Computed values

According to LDA, Mn9Ag2IrN3 [P-3m1] (remark: doubtful: it includes the strain energy of another functional's geometry) has a mixing enthalpy with respect to Pm-3m Mn$_{3}$IrN and Pm-3m Mn$_{3}$AgN of 1.419 meV atom⁻¹.